compound	symmetry	functional	remark	mean density of states in a window of roughly ±0.2 eV centred on EF [states/eV per atom]
CdZn9	Amm2	WC	doubtful: the k-mesh, or the interpolation on it, may be too coarse	0.235